Calculated properties

| crystal | space group | functional | result |
|---|---|---|---|
| KAs4O6Br | P6/mmm | r2SCAN+rVV10 | minimum optical phonon frequency at q = 0 34 cm⁻¹; max. Gamma-point phonon frequency (incl. LO/TO splitting) 810 cm⁻¹ |
| TeO2 | P21/c | r2SCAN+rVV10 | minimum optical phonon frequency at q = 0 62 cm⁻¹; max. Gamma-point phonon frequency (incl. LO/TO splitting) 778 cm⁻¹; lowest principal static relative permittivity 7.02 |
| LiScS₂O₈ | P-4, no. 81 | r2SCAN+rVV10 | minimum optical phonon frequency at q = 0 -18 cm⁻¹; max. Gamma-point phonon frequency (incl. LO/TO splitting) 1326 cm⁻¹ |
| Sn₂PbBr₆ | C2/m, no. 12 | r2SCAN+rVV10 | minimum optical phonon frequency at q = 0 -14 cm⁻¹; max. Gamma-point phonon frequency (incl. LO/TO splitting) 180 cm⁻¹ |
| cesium hexafluoroantimonate (CsSbF₆) | R-3, no. 148 | r2SCAN+rVV10 | minimum optical phonon frequency at q = 0 79 cm⁻¹; max. Gamma-point phonon frequency (incl. LO/TO splitting) 678 cm⁻¹ |
| Re2Sb4O13 | P21/c | r2SCAN+rVV10 | minimum optical phonon frequency at q = 0 23 cm⁻¹; max. Gamma-point phonon frequency (incl. LO/TO splitting) 993 cm⁻¹; lowest principal static relative permittivity 11.34 |
| skutterudite Ir₂Sn₃Te₃ | R-3, no. 148 | r2SCAN+rVV10 | minimum optical phonon frequency at q = 0 51 cm⁻¹; max. Gamma-point phonon frequency (incl. LO/TO splitting) 236 cm⁻¹ |
| CuBiNa₂Br₆ | R3, no. 146 | r2SCAN+rVV10 | minimum optical phonon frequency at q = 0 40 cm⁻¹; max. Gamma-point phonon frequency (incl. LO/TO splitting) 206 cm⁻¹ |
| BaPbHf2S6 | Pmn21 | r2SCAN+rVV10 | minimum optical phonon frequency at q = 0 36 cm⁻¹; max. Gamma-point phonon frequency (incl. LO/TO splitting) 431 cm⁻¹ |
| WNa₂Se₄ | Pnma, no. 62 | r2SCAN+rVV10 | minimum optical phonon frequency at q = 0 8 cm⁻¹; max. Gamma-point phonon frequency (incl. LO/TO splitting) 326 cm⁻¹ |
| Y₂PbBr₄Cl₄ | C2/m, no. 12 | rev-vdW-DF2 | minimum optical phonon frequency at q = 0 24 cm⁻¹; maximum zone-center phonon frequency without the nonanalytic correction 266 cm⁻¹ |
| LiBiS2 | I41/amd | r2SCAN+rVV10 | minimum optical phonon frequency at q = 0 38 cm⁻¹; max. Gamma-point phonon frequency (incl. LO/TO splitting) 313 cm⁻¹ |
| Tl2HgSiTe4 | I-42m | r2SCAN+rVV10 | minimum optical phonon frequency at q = 0 21 cm⁻¹; max. Gamma-point phonon frequency (incl. LO/TO splitting) 345 cm⁻¹ |
| sulvanite VCu₃S₄ | - | r2SCAN+rVV10 | minimum optical phonon frequency at q = 0 92 cm⁻¹; max. Gamma-point phonon frequency (incl. LO/TO splitting) 459 cm⁻¹ |
| Li₂Si₇O₁₅ | Aem2, no. 39 | r2SCAN+rVV10 | minimum optical phonon frequency at q = 0 42 cm⁻¹; max. Gamma-point phonon frequency (incl. LO/TO splitting) 1247 cm⁻¹ |
| copper zinc silicon sulfide (Cu₂ZnSiS₄) | Pc, no. 7 | r2SCAN+rVV10 | minimum optical phonon frequency at q = 0 69 cm⁻¹; max. Gamma-point phonon frequency (incl. LO/TO splitting) 535 cm⁻¹ |